Compound & Space group & System & Method & Remark & Result & expt. \\
\hline
Fe3Ni7 & C2/m & +4.5% biaxial strain in the (001) plane & r2SCAN+rVV10 & - & electronic DOS in a window of about ±0.2 eV centered on the Fermi energy 0.573 states/eV per atom; near-E_F spin polarization -52.63 %; largest local magnetic moment (spin contribution) 3.257 μ_B & - \\
AuPt4U & F-43m, no. 216 & - & PET-OMat-S (machine-learned potential) & - & ΔH_f -0.59 eV atom⁻¹ & - \\
8H-silicon carbide & - & under biaxial strain of -1.6% in the (11-20) plane & DFT (LDA) & - & m_h* (harmonic average over directions) 0.609 m_e; E(ε) − E(0) 9.352 meV per atom; average in-plane stress (tensile positive) -9.334 GPa & unstrained SiC (6H, P63mc): hole mass = 1 m_e (single overall value) \\
Ir2Ni & Cmcm, no. 63 & - & DFT-PBEsol & - & electronic DOS in a window of about ±0.4 eV centered on the Fermi energy 1.221 states/eV per atom; energy relative to the I4/mmm ordering -10.97 meV per atom & - \\
Cs2UO4 (cesium monouranate) & I4/mmm, no. 139 & under biaxial strain of +2.25% in the (001) plane & r2SCAN+D3(BJ) & - & lowest optical phonon frequency at Γ (imaginary shown as negative) 66.68 cm⁻¹; ⟨ε_∞⟩ 3.802; long-wavelength refractive index n_∞ averaged over polarisation directions 1.950; birefringence Δn (n_e − n_o) -0.221 & - \\
MoWCr10 & P-1 & - & DFT (r2SCAN) & - & D_calc 9.110 g cm⁻³; mean nearest-neighbour (NN) spacing 2.469 Å; lattice parameter a 4.792 Å; unit cell dimension b 5.799 Å; lattice parameter c 6.317 Å; mean distance d_avg of the 14 nearest atoms from the Mo site 2.695 Å & - \\
B2CrGaO6 & R-3, no. 148 & uniaxial strain ∥ [0001]: +2.25% & AK13 & doubtful & m_h* (harmonic average over directions) 3.508 m_e & - \\
Pt4S5Te3 & Pm & +4.5% shear strain between [100] and [010] & MS0 & - & electronic DOS in a window of about ±0.4 eV centered on the Fermi energy 0.224 states/eV per atom & - \\
AgF6Ru & R-3, no. 148 & uniaxial strain ∥ [0001]: +2.4%, transverse dimensions constant & hybrid DFT (HSE06) & doubtful & m_e* 4.42 m_e & - \\
FeK2Se2 & Ibam, no. 72 & - & r2SCANh & - & theoretical bandgap energy 1.84 eV & - \\
GeSi2 & P-3m1 & -2.4% biaxial strain in the (0001) plane & DFT (r2SCAN) & - & theoretical bandgap energy 0.24 eV & - \\
BaCo3Cu2 & P6/mmm & - & DFT (r2SCAN) & - & total magnetic moment per atom 0.75 μ_B/atom & - \\
AsBi2Hf6 & P-62m, no. 189 & - & DFT-PBEsol & - & C33 143.7 GPa; C44 61.69 GPa; Hill-averaged Poisson ratio 0.341; longitudinal sound speed in the polycrystalline material 3.577 km s⁻¹; S-wave velocity of the polycrystalline material 1.758 km s⁻¹; θ_D from elastic constants 212.2 K & - \\
Sc2Bi2Sb2S9 & Cm & - & r2SCAN+D3(BJ) & doubtful & m_e* 0.85 m_e & - \\
Au2BiCs4P & Amm2, no. 38 & - & hybrid DFT (HSE06) & - & B_0 15 GPa & - \\
V2MoSe4Te2 & P-6m2 & - & hybrid DFT (HSE06) & - & electronic DOS in a window of about ±0.2 eV centered on the Fermi energy 0.124 states/eV per atom; near-E_F spin polarization 14.50 %; largest local magnetic moment (spin contribution) 1.365 μ_B & - \\
AgBaGaPd & R3m, no. 160 & - & DFT-PBEsol & - & B_0 54 GPa & - \\
AsGa4NP2 & P3m1, no. 156 & P3m1 configuration, 20% heteroatomic pairs & hybrid DFT (HSE06) & - & electronic DOS in a window of about ±0.4 eV centered on the Fermi energy 0.035 states/eV per atom & - \\
HfO2TiZr2 & P1, no. 1 & external pressure of 3 GPa & DFT (r2SCAN) & - & atomic volume 14.7 Å3/atom & - \\
Ge5Nb2SiW & C2, no. 5 & - & hybrid DFT (HSE06) & - & electronic DOS in a window of about ±0.2 eV centered on the Fermi energy 0.222 states/eV per atom & - \\
BaSrZr2O6 & P4/mmm & - & DFT-PBEsol & - & atomic volume 14.4 Å3/atom & - \\
A15 Cr3Rh & Pm-3n, no. 223 & - & r2SCAN-L & - & electronic DOS in a window of about ±0.2 eV centered on the Fermi energy 1.648 states/eV per atom & - \\
Ge2O8TaY & I-4m2, no. 119 & uniaxial strain ∥ [001]: +3% & LAK & - & atomic volume 12.3 Å3/atom & - \\
AlBGaSb3 & Cm, no. 8 & - & DFT-PBEsol & - & VRH shear modulus G 39.17 GPa; Young's modulus (Voigt–Reuss–Hill average) 97.75 GPa; Hill-averaged Poisson ratio 0.248; Vickers hardness H_V from an empirical formula 5.915 GPa; longitudinal sound speed in the polycrystalline material 4.713 km s⁻¹; S-wave velocity of the polycrystalline material 2.729 km s⁻¹ & - \\
AlCo4CuTi2 & P4/mmm, no. 123 & external pressure of 10 GPa & hybrid DFT (HSE06) & - & atomic volume 11.2 Å3/atom & - \\
PbS2 (lead(IV) sulfide) & P4/nmm, no. 129 & at the lattice parameters of NpS2 & WC & - & electronic DOS in a window of about ±0.2 eV centered on the Fermi energy 0.546 states/eV per atom & - \\
Ni5Pt4 & I4/mmm, no. 139 & - & MACE-MPA-0 (machine-learned potential) & - & ΔH_f -0.07 eV atom⁻¹ & - \\
C50H48N6S2 & P-1, no. 2 & - & SCC-DFTB+LJ (tight binding) & doubtful & m_h* (harmonic average over directions) 5.312 m_e & - \\
Pb3SSe2 & C2/m, no. 12 & C2/m ordering & DFT (r2SCAN) & - & atomic volume 28.5 Å3/atom & - \\
BLaPd3 & Pm-3m, no. 221 & - & PBEsol+SOC & - & electronic DOS in a window of about ±0.2 eV centered on the Fermi energy 0.844 states/eV per atom & - \\
InSiTe3 & P-31m & +1% biaxial strain in the (0001) plane & r2SCAN+D3(BJ) & - & E(ε) − E(0) 1.945 meV per atom; average in-plane stress (tensile positive) 0.985 GPa & - \\
PtPdCd4 & P4/mmm & - & PET-OMat-S (machine-learned potential) & - & atomic volume 22.5 Å3/atom & - \\